- 2H-tungsten(IV) selenide [P6_3/mmc, no. 194], Cd-on-W substitution (CdW): DD-RSH-CAM (remark: a charge may not be stable) highest stable charge 1 e